- rhombohedral perovskite lanthanum aluminate, P in an interstitial position (P(i)), in the lowest-energy configuration along its migration path: DFT (PBEsol) (remark: rough, as the host's stress is far from linear; depends on the cell's size; a rival form or path lies close; not checked against measurements) relaxation volume (charge state -1, electron reservoir at the VBM) 29.0 Å³, relaxation volume for q = -1, EF at the CBM 30.2 Å³
- bare Ir(111), band of the umbrella of CH3 bonded to N (mixed with the antisymmetric deformation of CH3 bonded to N; 7 modes per cell) at the reacting site after the step Ti(NMe2)4 → Ti(NMe2)3* + NMe2*, 1.0 nm² cell: DFT (PBEsol) (remark: such values missed their lab check in r2SCAN+rVV10; the product may have lower forms) harmonic vibrational frequency (intensity-weighted average) 1355 1/cm
- clean m-HfO2(001), surface Hf atom (bonded to 5 O, and to F of the adsorbate; 0.9 Å below the adsorbate-free surface's top heavy atom; Hf-O 1.92 to 2.41 Å, Hf-adsorbate F 2.08 Å) beside reacted hexafluorobutadiene (split into C4F4 (on Hf and O) and 2 × F (on Hf)), surface coverage 0.95 nm⁻²: r²SCAN ΔSCF on r²SCAN+rVV10 geometries (remark: its lab check passed, but had no case like this; the surface is metastable, as it has a lower form; other products may be lower; less sure for a transition metal in a compound) Hf 4f7/2 binding energy shift relative to the substrate peak 0.32 eV, Hf 4f7/2 initial-state shift vs. the substrate line 0.06 eV, core-hole screening contribution to the Hf 4f7/2 BE shift relative to the substrate signal 0.26 eV
- F-exchanged Ge(100)-(2×1):Cl (one Cl per dimer atom) with 0.8 Cl per nm² converted to F, 1.28 nm² supercell: HSE06//r²SCAN+rVV10 (remark: r2SCAN+rVV10 missed its lab check on level shifts) Ev of the slab's upper half relative to E_vac -6.74 eV, lowest unoccupied state in the upper half of the slab, referenced to the vacuum level -5.01 eV